{"formula": "MgPtAuZn", "sg": "F-43m, #216", "xc": "DFT-r2SCAN", "absorption of a small sphere in water (400 to 700 nm) [μm²/μm³]": 23, "absorption of a small sphere in water (700 to 1350 nm) [μm²/μm³]": 1.5}
{"formula": "RaAgF6", "sg": "R-3m, #166", "xc": "DFT-r2SCAN", "states at the Fermi level per eV per atom of its element (Ag 4d)": 1.54, "states at the Fermi level per eV per atom of its element (Ra 6d)": 0.030, "states at the Fermi level per eV per atom of its element (F 2p)": 0.44}
{"formula": "CoAuTe2", "sg": "R-3m, #166", "xc": "DFT-r2SCAN", "sizes of spin moments (with spin-orbit coupling, Co) [μB]": 0.16, "net spin moment (with spin-orbit coupling) [μB per formula unit]": 0.09}
{"formula": "Ti3PtC", "sg": "R-3c", "xc": "DFT-r2SCAN", "density [g/cm³]": 8.22}